Calculated properties

formula & method & remark & transition-state electronic energy relative to the separated reactants (quartet path, step 1 of 2) [kJ/mol] \\
\hline
gas-phase reaction IrClF5 + HCl → IrCl2F4 + HF & r2SCAN-D4 on a saddle from the learned potential OrbMol-v2 & not checked against measurements; DFT didn't confirm this saddle; strong spin-orbit coupling is left out & 39.1 \\